Computed values

| Crystal | Case | Theory | Remark | Transition-state energy (relative to the separated reactants) [eV] | Activation barrier (from the adsorbed state) [eV] | Shift of the transition-state energy by the inhibitor (inhibited less uninhibited surface, each at its best site) [eV] |
|---|---|---|---|---|---|---|
| clean (0001) facet of Co | reaction CoCp2 → C10H9Co* + H* (by C-H scission; CoCp2 = bis(cyclopentadienyl)cobalt) at a full inhibitor layer of aniline (bound by aniline → C6H6N* + ½ H2; 2.0 per nm²), less one molecule per cell,, surface cell area 1.47 nm² | rev-vdW-DF2//r²SCAN+rVV10 | not checked against measurements; an unconfirmed saddle | -0.80 | 0.23 | 0.25 |